Computed values

formula	space group	system	theory	remark	result
HfOsSi	P-62m, no. 189	+1.2% uniaxial strain along [11-20]	r2SCAN	-	mean transverse strain -0.345 %
In3Au5O4	C2/m, no. 12	-	PBE	doubtful	lattice constant a 13.08 Å
PbSi3C2Ge2	Cmm2, no. 35	-1% uniaxial strain along [001]	PBE	-	volume 17 Å³ per atom
Ga4Sb3As	P-43m	-	r2SCAN	-	volume 27 Å³ per atom